crystal; system; theory; remark; isotropic ²⁷Al hyperfine coupling a [MHz]; axial ²⁷Al hyperfine coupling b (A∥ = a + 2b) [MHz]
aluminum nitride; Sc on the Al site paired with interstitial N, charge +1, spin 1, about Cs symmetry, nucleus: Al with 4 N at 1.86 to 1.94 Å, 4.41 Å from the atom with the most spin; PBEsol on HSE06 geometries; the isotropic part lacks core polarization; 4.08; 0.65